Calculated properties

Within ωB97X, Cd3S2Se (space group Fdd2) is found to have a theoretical widest band gap in the vicinity of the Fermi level of 6.190 eV and a theoretical E<sub>LUMO</sub> − E<sub>HOMO</sub> of 6.190 eV.